First-principles data

[r²SCAN] complex of one oxygen vacancy and 2 fluorine atoms near the a-Al2O3/a-In3GaZn2O8 interface, depth in a-In3GaZn2O8 = 6.7 Å, relative to interface 2 (remark: one site in one model; the defect moves or rebonds away from this site; a lower structure may be missing; not checked against measurements): binding energy of 2 F atoms relative to separate interstitials 5.9 Å into amorphous In3GaZn2O8 (positive if bound), Fermi level at the amorphous In3GaZn2O8 valence-band edge = -0.25 eV, binding energy of 2 F atoms relative to separate interstitials 5.9 Å into amorphous In3GaZn2O8 (positive if bound), Fermi level in the middle of the amorphous In3GaZn2O8 band gap = -0.25 eV, Eb (positive = bound) vs. 2 isolated interstitial F atoms 5.9 Å into a-In3GaZn2O8, EF at the CBM of a-In3GaZn2O8 = -0.25 eV